HSE06@PBE gives trigonal In2GaP3 (P3m1) (+1% isotropic strain within the (0001) plane) a calculated smallest direct gap of 1.016 eV.
GW (G₀W₀@PBEsol) predicts that rhombohedral GeHfN2 (R-3m) has a calculated smallest direct gap of 1.356 eV.